We ran SOGGA on ordered In0.6Al0.3Ga0.1P (space group #6) and found that its mixing energy relative to In3Al2P5 and In3Ga2P5 in the R3m structure is 0.339 meV/atom.